Rh at a Σ3(110) twist GB in bcc Mo, optimal segregation site, A = 0.84 nm² per solute atom by r²SCAN => minimum Rh-Mo distance from the solute 2.69 angstrom, Bader charge of the Rh solute -0.95 e, Voronoi cell volume of the Rh solute 15.9 Å³